r²SCAN+rVV10 predicts that SnTe2 (I4/mcm) has an average volume per atom of 31.4 Å³/atom.
r2SCAN predicts that the AlAg2BS4(101) surface (I-4) has a surface energy of 0.37 J/m2.
r²SCAN, against HSE06's band edges predicts that the Mg interstitial (Mg_{i}) in ScBiO3 (C2/c) has an EC − ED of 0.93 eV and an energy separation between the deepest defect level and the nearest band edge of 0.93 eV.
r²SCAN+rVV10 predicts that Al3NiZr2 (R-3m) has a K0 of 133 GPa.
r²SCAN+U predicts that perovskite VCdO3 has a calculated band gap Eg of 0.52 eV.
r2SCAN predicts that the Ti2CN(10-14) surface (R-3m) (remark: on (10−14), with the saddle 0.15 eV below the gas) has a kinetic barrier to dissociative adsorption of H2O gas with the r2SCAN meta-GGA of 0.00 eV.
r2SCAN predicts that La8ReZn7C8 (Cm) has an average volume per atom of 20.1 Å³/atom.
r2SCAN gives the (10-10) surface of Ta6CN2 (P-31m) a surface energy of 3.03 J/m2.
r²SCAN+U predicts that WO3 (P21/c) has an E_form of -2.20 eV per atom. Measurements on WO3 (monoclinic, P21/c) find a formation enthalpy of -842.7 kJ/mol (298 K).
r²SCAN+U+rVV10 predicts that Ba16BeMn7I48 (P-1) (remark: the magnetic order is undecided) has a net spin moment of 0.07 μ_B/atom.
r²SCAN+rVV10 predicts that the SnHgCuAgSe4(213) surface (I-4) has a surface energy of 0.50 J/m2.
r2SCAN gives Mn3Ta5 (P4/mmm) a density ρ of 14.67 g cm⁻³, a decomposition energy (negative if stable) of 13 meV per atom, an E_coh of 6.23 eV per atom and a DOS at the Fermi level of 0.30 per eV per atom.
r²SCAN+rVV10 predicts that In3Te (Imma) has an E_form of -0.17 eV per atom.
r2SCAN predicts that Mo3Hf2Si4 (Pnma) has a shear elastic modulus of 109 GPa and an E of 277 GPa.
HSE06 predicts that BeCd4Te5 (I-4) has a calculated band gap Eg of 1.91 eV.
r2SCAN predicts that the RhRuCe(123) surface (Imma) has a work function φ of 3.16 eV.
r2SCAN gives Pt5Ca6 (C2/m) a K0 of 54 GPa.
r2SCAN predicts that BaY2PtO5 (P4/mbm) has a K0 of 150 GPa.
HSE06 gives Cd3O2Cl2 (P2_1/c) a calculated minimum direct energy gap of 2.87 eV and a calculated band gap with SOC of 2.71 eV.
r²SCAN+U+rVV10 gives Mn2Bi3O6Cl (P2/c) a maximum on-site magnetic moment of 4.05 Bohr magnetons, a volume magnetization μ0M of 0.00 T and a FM stabilisation energy against the most favourable competing order of -24 meV per magnetic atom.
r2SCAN gives interstitial N in YZr3N4 (Pm-3m) a N binding energy (one added atom) of -2.12 eV, an excess volume of the cell with one added N atom over the pristine cell of 14.1 Å^3 and a change in the cell's net magnetic moment due to a single nitrogen interstitial of 0.00 Bohr magnetons.
r²SCAN+rVV10 gives the In4CdSb4Se(510) surface (Cm) a surface energy of 0.52 J/m2.
r2SCAN predicts that Al2GeS (I-42d) has an electronic part of the relative permittivity at the r²SCAN level of 8.91.
r2SCAN gives ordered Nb3Ga0.25Al0.75 (Pmmm) a density ρ of 7.57 g cm⁻³, a decomposition energy (negative if stable) of 37 meV per atom, an E_coh of 5.89 eV per atom and a DOS at the Fermi level of 1.43 per eV per atom.
r2SCAN predicts that the Pd5B(100) surface (P2_1/c) has a surface energy of 1.72 J/m2.
the study of a defect (r²SCAN+rVV10, against HSE06's band edges) predicts that interstitial Ag in CdZnTe2 (I-42d) has a mid-gap defect formation energy in the most favourable chemical-potential limit of 1.14 eV and an interstitial E_f at EF = Eg/2 (elemental chemical potential) of 1.14 eV.
r2SCAN gives Ag3GeP7 (P2_1/m) a shear elastic modulus of 37 GPa and an E of 96 GPa.
r2SCAN predicts that the Pd5Ca2P2(102) surface (P4/mmm) has a surface energy of 1.19 J/m2.
LDA predicts that HfHoGe (P4/nmm) has a shear elastic modulus of 48 GPa and an E of 123 GPa.
r2SCAN predicts that TaAs (I4_1md) has an E_form of -0.63 eV per atom.
r2SCAN gives the (11-20) surface of Nb5W3 (R-3m) a surface energy of 2.69 J/m2.
r2SCAN predicts that pyrite-type PdSe2 has a shear elastic modulus of 13 GPa and an E of 39 GPa.